Simulation summary

Compound & Symmetry & System & Method & Remark & Result \\
\hline
Ba2Zn4Ga3Ge & C222 & neutral Ga-on-Zn antisite defect (Ga_Zn) (site 1 of 3), 30 atoms per supercell, pure elements as reference & PBEsol & - & formation energy -0.52 eV \\
Zr4CO & Pnc2 & neutral Zr interstitial, 24-atom cell & PBEsol & - & density of states within about 0.4 eV of the Fermi level 0.637 states/eV per atom \\
Na3NbSe4 & I-43m & neutral Se vacancy (V_Se), simulation box of 32 atoms & HSE06 & - & theoretical widest gap near the Fermi level 1.200 eV; theoretical gap between filled and empty levels 0.494 eV; net spin moment of the cell 2 μB; largest spin moment on one atom 1.289 μB \\
ordered CdS0.2Te0.8 & Cm & Bi at the Te position (Bi_Te) (site 2 of 2), substitution level 1/12 & PBEsol & - & theoretical gap between filled and empty levels 0.000 eV \\
La2YLuO6 & P2_1/c & Mg at the Lu position (Mg_Lu), substitution level 1/4 & DD-PBE0 & doubtful: the k-mesh, or the interpolation on it, may be too coarse & theoretical widest gap near the Fermi level 6.087 eV; theoretical gap between filled and empty levels 0.296 eV \\
ordered Hf0.5Ti0.5VSe4 & - & neutral Se vacancy (Vac_Se) (next to 2 Hf and 1 V) in a sheet, simulation box of 36 atoms & r²SCAN & - & density of states within about 0.4 eV of the Fermi level 0.311 states/eV per atom; spin polarisation near the Fermi level 70.57 %; largest spin moment on one atom 1.569 μB \\
MgSc2RuC & P4/mmm & neutral Mg interstitial, 30-atom cell, from the pure elements & GAM & doubtful: it includes the strain energy of another functional's geometry & formation energy 5.85 eV \\
Zr4IrGa(100) surface & I422 & 9.9 Å thick layer & HSE06 & - & density of states within about 0.2 eV of the Fermi level 0.754 states/eV per atom \\
Ba2SrY3Ag3In3 & Imm2 & - & PET-OMAD-S (machine-learned potential) & - & highest zone-centre vibration of the computed cell 142.1 cm⁻¹; energy of mixing from SrYAgIn and BaYAgIn in the F-43m structure 0.462 meV/atom \\
Cs2Pt3S4 & Fmmm & neutral Pt-on-S antisite defect (Pt_S), 36 atoms per supercell, pure elements as reference & SevenNet-l3i5 (machine-learned potential) & - & formation energy 2.55 eV \\
TlSbTeO6(11-20) surface & P312 & 7.9 Å thick layer & r²SCAN & - & ionization potential 7.44 eV \\
Sr2Au3Ga6 & P31m & neutral Ga vacancy (V_Ga) (4-fold site), 33 atoms per supercell, pure elements as reference & PBEsol & - & formation energy 1.23 eV \\
L12 Pt3Sn & Pm-3m & Au substituting for Sn, 1 in 8 & r²SCAN & - & substitution energy 1.79 eV \\
K2AgCuTe2 & P-6m2 & Ra at the K position (Ra_K), substitution level 1/8 & HSE06 & - & theoretical widest gap near the Fermi level 1.156 eV; theoretical gap between filled and empty levels 0.000 eV \\
SrCaYAgSe4 & P2/m & - & HSE06 & - & density 5.048 g/cm³; mean distance to the nearest neighbour 2.914 Å; lattice constant a 7.204 Å; lattice constant b 4.209 Å; lattice constant c 7.358 Å; β of the conventional cell 109.2 ° \\
MgInCl3 & Pm-3m & Se at the Cl position (Se_Cl), substitution level 1/24 & AK13 & doubtful: the cell's symmetry or starting geometry may have kept it from a lower structure & theoretical widest gap near the Fermi level 4.278 eV; theoretical gap between filled and empty levels 0.000 eV \\
Ti3Ni13 & P-6m2 & Fe at the Ni position (Fe_Ni) (next to 8 Ni and 4 Ti), substitution level 1/39 & PBEsol & - & lattice constant a 5.004 Å; lattice constant c 8.169 Å; mean distance from the doped site to its 12 nearest neighbours 2.508 Å; change in volume per atom 0.159 % \\
SrO4Cl2 & Ccce & freestanding sheet, 2-layer slab & rev-vdW-DF2 & - & electron affinity 2.42 eV \\
Y5GeTe4 & - & (001)-oriented film, thickness of about 9 Å, with substitution of the outermost Y by Lu & HSE06 & - & density of states within about 0.2 eV of the Fermi level 0.356 states/eV per atom \\
Ca4H7F & P-43m & - & PBEsol & - & electron effective mass 0.56 m_e \\
Pt8PdCu2(001) surface & C2/m & 11.8 Å thick layer & r2SCAN+rVV10 & - & surface energy 2.41 J/m2 \\
WMoRu3Co3 & P-6m2 & Ni substituting for Ru, 1 in 9 & WC & - & density of states within about 0.4 eV of the Fermi level 0.905 states/eV per atom \\
FeRhS4 & P2_1/c & - & PBEsol & - & shortest distance between two atoms 2.195 Å \\
TlCl(001) surface & Fm-3m & 19.0 Å thick layer & LAK & doubtful: it includes the strain energy of another functional's geometry & surface energy 0.12 J/m2 \\